ScHfB4(111) (space group No. 51) by r2SCAN meta-GGA => electron work function 3.88 eV